B1 HfC: calculated and measured properties

### Poisson's ratio
| source | value | notes |
|---|---|---|
| expt. | 0.18 | cubic |
| BLYP | 0.193 | calculated |
| SevenNet-0 (machine-learned potential) | 0.253 | calculated |
| DFT-r2SCAN | 0.189 | calculated |
| optB88-vdW | 0.194 | calculated |
| DFT (LDA) | 0.202 | calculated |
| DFT-HSE06 | 0.179 | calculated |
| B3LYP | 0.181 | calculated |
| r2SCAN+D4 | 0.185 | calculated |
| PET-OMAD-S (machine-learned potential) | 0.215 | calculated |
| PBE0 | 0.177 | calculated |
| DFT-PBE | 0.194 | calculated |
| vdW-DF3-opt2 | 0.199 | calculated |
| DFT-PBEsol | 0.198 | calculated |
| vdW-DF2 | 0.195 | calculated |

### Density
| source | value | notes |
|---|---|---|
| expt. | 12.7 g/cm³ | ceramic, 298 K |
| expt. | 12.76 g/cm³ | fcc |
| expt. | 12.67 g/cm³ | fcc |
| DFT-PBEsol | 12.94 g/cm³ | calculated |
| DFT-PBE | 12.57 g/cm³ | calculated |
| DFT-r2SCAN | 12.66 g/cm³ | calculated |
| DFT-HSE06 | 12.66 g/cm³ | calculated |
| DFT (LDA) | 13.18 g/cm³ | calculated |
| r2SCAN+rVV10 | 12.74 g/cm³ | calculated |

### Resistivity at 300 K
| source | value | notes |
|---|---|---|
| expt. | 45 μΩ cm | rock salt |
| expt. | 39 μΩ cm | 298 K |
| PBEsol + spin-orbit coupling | 15 μΩ cm | calculated |
| DFT-PBEsol | 13.45 μΩ cm | calculated |
| the Boltzmann equation for a metal (on r2SCAN's electron-phonon coupling, with PBEsol's spin-orbit correction) | 14.88 μΩ cm | calculated |
| DFT-r2SCAN | 13.1 μΩ cm | calculated |